Simulation summary

pyrite-type RuS<sub>2</sub> (Pa-3, #205) / DFT-PBE / calculated bandgap 0.60 eV [expt.: band gap 1.4 eV (laurite, approximate value)]
La2LuAlO6 (C2/m), -2.4% uniaxial strain along [010] / optB88-vdW / hole effective mass (harmonic mean over directions) 1.313 m_e